r²SCAN with half a core hole predicts that an O atom (neighbours Zn at 1.86 Å (which has 4 O), Zn at 1.91 Å (4 O), In at 2.11 Å (5 O)) in InGaZnO4 in a low-density amorphous state at 5.24 g/cm³ (pristine structure from quench run 3, 1 eV line broadening, absolute energy scale set by the measured peak of ZnO) (remark: such values missed their lab check; a learned potential made the glass) has an onset energy of the oxygen K-edge NEXAFS spectrum at the 0.25 Mb level of 531.48 eV, an O K-edge absorption centroid position in the 528–548 eV window of 538.69 eV, an O K-edge XANES peak energy (peak 1 of 2) of 533.8 eV and an O K-edge absorption peak energy (2nd of 2 peaks) of 536.7 eV.